DFT results

Crystal & Space group & Case & Theory & Result & lab value \\
\hline
hexagonal HgKSb & P6̄m2 & - & r2SCAN+rVV10 & density 5.84 g/cm³; energy above competing phases 23 meV/atom; cohesive energy 1.91 eV/atom; states at Fermi level 0.03 per eV per atom & - \\
rhombohedral B₄Li₅V & R3̄m & - & phonons alone in r2SCAN, at 300 K & mean free path of electrons at 300 K in r2SCAN 12.8 nm & - \\
HfTiC2 & R-3m & - & r²SCAN & resistivity at 300 K of a square wire 8 nm wide in r2SCAN 45.3 μΩ cm & - \\
SnP & I4mm & - & linear response in PBEsol & electron-phonon coupling λ 0.35 & - \\
Heusler Au₂InZr & Fm3̄m & - & r²SCAN & magnetic moment 0.00 μB per atom & - \\
jacutingaite-type HgPd₂Se₃ & - & - & r2SCAN+rVV10 & formation energy -0.38 eV per atom & - \\
cubic TlCl (thallium monochloride) & Fm3̄m & - & r²SCAN & static dielectric constant 18.6 & TlCl (cubic, Pm-3m): static permittivity 31.9 (at 2 MHz) \\
cubic In₅Pd₈Ti₃ & Pm3̄m & - & r²SCAN & formation energy -0.60 eV per atom & - \\
GeF2 & P212121 & - & rev-vdW-DF2 & magnetic moment 0.00 μB per atom & - \\
Na3LiW2O8 & P1 & - & r²SCAN & calculated least direct gap 4.27 eV & - \\
tetragonal Br₅LiPb₂ & I4/mcm & - & r²SCAN & electronic permittivity 4.28 & - \\
RbBi2F7 & Cmcm & - & r²SCAN & electronic permittivity 2.62; lowest optical vibration at Γ 8 cm⁻¹; highest vibration at Γ, with the longitudinal shift 474 cm⁻¹; lowest polar vibration 58 cm⁻¹; static birefringence 2.52 & - \\
tetragonal Br₄Cu₃In₃Se₄ & P4̄ & - & r2SCAN+rVV10, averaged at 300 K & mean hole mass 1.26 mₑ & - \\
K2Au & Fm-3m & wavelength: 633, thickness: 10 & GGA-PBE & least plasma energy over polarisations 2.36 eV; width of the clear window above the lowest plasmon 0.50 eV; reflectance at 633 nm 49 %; plasmonic quality −ε1/ε2 at 633 nm 0.77; lightness L* 67; redness a* 2 & - \\
LaMgPd & P-62m & - & r²SCAN & density 6.21 g/cm³; energy above competing phases -11 meV/atom; cohesive energy 3.91 eV/atom; states at Fermi level 0.72 per eV per atom & - \\
cubic BaBiPd & P2₁3 & - & r2SCAN+rVV10 & magnetic moment 0.00 μB per atom & - \\
tetragonal BaO₃Po & P4/mbm & - & HSE & formation energy -1.75 eV per atom & - \\
Ra2CuCd & R3m & - & r²SCAN & formation energy -0.08 eV per atom & - \\
orthorhombic Bi₂O₆PbTe & Cmc2₁ & - & r²SCAN & hydrostatic piezoelectric coefficient 3.5 pC/N; least principal strain coefficient in a field along the polar axis -3.2 pC/N; largest piezoelectric shear coefficient 81.9 pC/N; largest coupling of a shear thickness vibration 22.7 % & - \\
hexagonal BrCaSi & P6₃/mmc & - & r2SCAN+rVV10 & formation energy -1.27 eV per atom & - \\
monoclinic Cs₂O₅S₂ & P2₁/m & - & HSE & calculated least direct gap 4.71 eV & - \\
Ti2O3S & C2 & - & r²SCAN & formation energy -2.84 eV per atom & - \\
LiCu2Au & P4/nmm & - & r²SCAN & volume 13.4 Å³ per atom & - \\
KLiO & P63/mmc & - & r2SCAN+rVV10 & magnetic moment 0.00 μB per atom & - \\